Simulation summary

r2SCAN+D3(BJ) predicts that Ga2Te4S in No. 12 has a density of 5.453 g/cm³, a mean distance to the nearest neighbour of 2.614 Å, a lattice constant a of 13.27 Å, a lattice constant b of 4.017 Å, a lattice constant c of 9.578 Å and a β of the conventional cell of 125.5 °.
DFT-r2SCAN predicts that La3Y3P2S4 in No. 8 has a density of 5.042 g/cm³, a mean distance to the nearest neighbour of 2.816 Å, a lattice constant a of 7.071 Å, a lattice constant b of 12.22 Å, a lattice constant c of 7.053 Å and a β of the conventional cell of 109.3 °.
DFT-r2SCAN predicts that Cu2ZnGeTe3Se in No. 8 has a density of 5.850 g/cm³, a mean distance to the nearest neighbour of 2.480 Å, a lattice constant a of 8.351 Å, a lattice constant b of 8.394 Å, a lattice constant c of 7.199 Å and a β of the conventional cell of 125.1 °.
DFT-PBEsol gives Rh2Co3Ru in No. 2 a density of 11.11 g/cm³, a mean distance to the nearest neighbour of 2.487 Å and a mean distance from Ru to its 12 nearest neighbours of 2.617 Å.
DFT-r2SCAN gives Ga4SeSTe4 in Cm a density of 5.030 g/cm³, a mean distance to the nearest neighbour of 2.434 Å, a lattice constant a of 7.233 Å, a lattice constant b of 12.11 Å, a lattice constant c of 7.229 Å and a β of the conventional cell of 110.2 °.
r2SCAN+rVV10 gives Ni5SiSe2 in I4/mmm a density of 7.147 g/cm³, a mean distance to the nearest neighbour of 2.348 Å and a mean distance from Si to its 12 nearest neighbours of 2.456 Å.
DFT-HSE06 predicts that LuAlH4F2 in No. 139 has a density of 3.628 g/cm³, a mean distance to the nearest neighbour of 1.779 Å, a lattice constant a of 5.304 Å, a lattice constant c of 7.938 Å, a mean distance from F to its nearest neighbour of 1.847 Å and a mean distance from H to its nearest neighbour of 1.698 Å.
DFT-r2SCAN predicts that HfZr2Fe7Co2 in No. 5 has a density of 8.570 g/cm³, a mean distance to the nearest neighbour of 2.534 Å, a lattice constant a of 8.573 Å, a lattice constant b of 4.919 Å, a lattice constant c of 8.486 Å and a β of the conventional cell of 109.6 °.
DFT-r2SCAN gives Ba6Ru2N6O in R-3 a density of 5.772 g/cm³, a mean distance to the nearest neighbour of 2.229 Å, a lattice constant a of 8.073 Å, a lattice constant c of 17.22 Å and a mean distance from Ru to its 3 nearest neighbours of 1.811 Å.
DFT-r2SCAN predicts that Ba2Ca2ZnCd in No. 6 has a density of 3.594 g/cm³, a mean distance to the nearest neighbour of 3.172 Å, a mean distance from Zn to its 2 nearest neighbours of 2.816 Å and a mean distance from Cd to its 2 nearest neighbours of 2.816 Å.
DFT-r2SCAN gives Pt5PdCo2Ni4 in Imm2 (remark: doubtful: the run may have ended in a false, metastable or unconverged electronic or spin state) a density of 15.06 g/cm³, a mean distance to the nearest neighbour of 2.615 Å, a lattice constant a of 3.818 Å, a lattice constant b of 11.47 Å, a lattice constant c of 7.219 Å and a mean distance from Ni to its 12 nearest neighbours of 2.654 Å.
DFT-r2SCAN gives Sr8Te5Se in C2/m a density of 4.173 g/cm³, a mean distance to the nearest neighbour of 3.278 Å, a lattice constant a of 30.49 Å, a lattice constant b of 4.631 Å, a lattice constant c of 8.023 Å and a β of the conventional cell of 95.02 °.
DFT-r2SCAN predicts that CoRuCuAl3 in No. 139 has a density of 6.739 g/cm³, a mean distance to the nearest neighbour of 2.509 Å, a lattice constant a of 4.145 Å, a lattice constant c of 17.46 Å, a mean distance from Ru to its 14 nearest neighbours of 2.690 Å and a mean distance from Co to its 14 nearest neighbours of 2.692 Å.
DFT-PBEsol gives Mg5Zn3O8 in No. 6 a density of 3.896 g/cm³, a mean distance to the nearest neighbour of 1.970 Å, a lattice constant a of 5.591 Å, a lattice constant b of 3.253 Å, a lattice constant c of 10.61 Å and a β of the conventional cell of 99.98 °.
DFT-r2SCAN gives BeCd4S5 in I-4 a density of 4.526 g/cm³, a mean distance to the nearest neighbour of 2.335 Å, a lattice constant a of 8.930 Å, a lattice constant c of 5.696 Å and a mean distance from S to its nearest neighbour of 2.216 Å.
DFT-r2SCAN predicts that SrLaCuS3 in No. 63 has a density of 4.492 g/cm³, a mean distance to the nearest neighbour of 2.551 Å, a lattice constant a of 4.055 Å, a lattice constant b of 12.97 Å, a lattice constant c of 10.86 Å and a mean distance from Sr to its 6 nearest neighbours of 3.061 Å.
DFT-HSE06 gives Hg2Zn3Se2STe2 in No. 8 a density of 6.413 g/cm³, a mean distance to the nearest neighbour of 2.511 Å, a lattice constant a of 14.08 Å, a lattice constant b of 4.236 Å, a lattice constant c of 10.44 Å and a β of the conventional cell of 119.8 °.
DFT-r2SCAN gives V6Cr3MoAl2 in No. 107 a density of 6.387 g/cm³, a mean distance to the nearest neighbour of 2.531 Å, a lattice constant a of 4.256 Å, a lattice constant c of 17.56 Å, a mean distance from Cr to its 8 nearest neighbours of 2.540 Å and a mean distance from Mo to its 8 nearest neighbours of 2.558 Å.
DFT-PBEsol gives RePtFe2 in No. 12 (remark: not the ground state) a density of 16.49 g/cm³, a mean distance to the nearest neighbour of 2.489 Å, a lattice constant a of 8.332 Å, a lattice constant b of 5.320 Å, a lattice constant c of 6.082 Å and a β of the conventional cell of 132.5 °.
r2SCAN+D3(BJ) predicts that Nb3TeSe in No. 42 has a density of 7.727 g/cm³, a mean distance to the nearest neighbour of 2.724 Å, a lattice constant a of 4.858 Å, a lattice constant b of 14.62 Å, a lattice constant c of 17.62 Å and a mean distance from Te to its 5 nearest neighbours of 2.887 Å.
DFT-HSE06 gives Rb6AsBi in No. 187 a density of 3.446 g/cm³, a mean distance to the nearest neighbour of 3.618 Å, a lattice constant a of 6.310 Å, a lattice constant c of 11.13 Å and a mean distance from Rb to its 3 nearest neighbours of 3.773 Å.
DFT-HSE06 gives Fr4HgAsP in No. 11 a density of 5.767 g/cm³, a mean distance to the nearest neighbour of 3.167 Å, a lattice constant a of 10.40 Å, a lattice constant b of 6.403 Å, a lattice constant c of 11.09 Å and a β of the conventional cell of 110.8 °.
DFT-r2SCAN predicts that NiRhAgCu3 in I4/mmm has a density of 9.976 g/cm³, a mean distance to the nearest neighbour of 2.562 Å, a lattice constant a of 3.768 Å, a lattice constant c of 21.57 Å, a mean distance from Rh to its 12 nearest neighbours of 2.583 Å and a mean distance from Ni to its 12 nearest neighbours of 2.583 Å.
DFT-PBEsol gives GeSnO4 in I41md a density of 6.518 g/cm³, a mean distance to the nearest neighbour of 1.914 Å, a lattice constant a of 6.528 Å, a lattice constant c of 6.106 Å and a mean distance from Sn to its 6 nearest neighbours of 2.047 Å.